Simulation summary

According to r²SCAN, Ca6MgRh2 [Immm] has a resistivity times mean free path along worst axis of 47.2 ×10⁻¹⁶ Ω m².

According to r²SCAN, Th2CH [#156] has a resistivity times mean free path along worst axis of 24.3 ×10⁻¹⁶ Ω m².

At the r2SCAN+rVV10 level, YScC [P3m1] shows a resistivity times mean free path along worst axis of 95.6 ×10⁻¹⁶ Ω m².